Computed values

[PBEsol] Ag6 Cu1 (No. 166): D(E) averaged from about 0.4 eV below to about 0.4 eV above E_F = 0.261 states/eV per atom